Crystal	Symmetry	Case	Method	Remark	Result	observed
Na₃NiO₅Sb	C2/m, No. 12	-	DFT (r2SCAN)	the magnetic order is undecided	magnetization M 0.00 μ_B/atom	-
Sc2PtHgSn2	P-4m2	-	hybrid DFT (HSE06)	-	heat of formation -0.86 eV/atom	-
Ba₂InLaSe₅	Cmc2₁, No. 36	gap: HSE06, wavelength: 589, thickness: 500	an independent-particle absorption spectrum (r²SCAN+rVV10, shifted to HSE06's gap)	-	calculated blueshift of the optical absorption onset from the electronic band gap 0.14 eV; polarization anisotropy of the absorption onset 0.14 eV; absorption coefficient at 589 nm 1.47 per μm; theoretical maximum solar cell efficiency for a film 500 nm thick 20.3 %	-
Na2MgTl6	P63/mcm	-	DFT (r2SCAN)	-	heat of formation -0.06 eV/atom	-
Be₃Ni₂Si	P3̄m1, No. 164	-	DFT (PBE)	-	volume 9.5 Å^3/atom	-
Li4ZrTiO6	C2	-	DFT (r2SCAN)	-	volume 9.6 Å^3/atom	-
Al₂SSi	I4̄2d, No. 122	-	DFT (r2SCAN)	-	heat of formation -0.44 eV/atom	-
HfS₃Tl₂	P2₁/m, No. 11	-	DFT (r2SCAN)	-	bulk modulus 28 GPa	-
NdSe₂Tl	R3̄m, No. 166	-	HSE06+D3	4f levels left out	calculated E_gap 1.45 eV	-
pyrochlore Lu2V2O7	Fd-3m	-	hybrid DFT (HSE06)	-	calculated E_gap 2.07 eV	-
Ti3Ta2N6	C2/m	-	DFT (r2SCAN)	-	volume 10.5 Å^3/atom	-
F₄KMo	P4/mbm, No. 127	-	DFT (r2SCAN)	-	density 3.49 g cm⁻³; signed distance to the hull of all other phases (positive above) 78 meV per atom; cohesive energy 4.40 eV/atom	-
B₆CaO₁₀	P1, No. 1	-	DFT (r2SCAN)	-	heat of formation -2.63 eV/atom	-
MnNaSb	P4/nmm, No. 129	-	DFT (PBE)	-	density 4.59 g cm⁻³; signed distance to the hull of all other phases (positive above) -3 meV per atom; cohesive energy 2.79 eV/atom	density = 4.39 g/cm³ (Cu2Sb type, measured density)
CaCo₂O₅Sr	Pmc2₁, No. 26	-	DFT (r2SCAN)	-	magnetization M 0.11 μ_B/atom	-
CuLiPt₂	P6₃/mmc, No. 194	-	DFT (r2SCAN)	-	heat of formation -0.39 eV/atom	-